DFT results

Task: estimate the PBEsol result for Ge1 Mn1 Te4 Tl2 [I-42m, no. 121] (biaxial ε_∥ = -2.4%, (001) plane).
Answer: magnetization M 0.0 Bohr magnetons per atom

Q: What does PBEsol give for As1 Ge2 Sn1 [Pmm2, no. 25]?
A: The volume is 21 Å^3/atom.

Q: What does PBE give for Br1 Cl1 Cs2 I4 Sn1 [I4mm, no. 107] (remark: doubtful)?
A: The harmonic mean of the directional hole effective masses is 0.844 m₀.

Q: What does PBE+D3(BJ) give for Al1 Ga1 Se2 Te1 [R3m, no. 160]?
A: The volume is 23 Å^3/atom.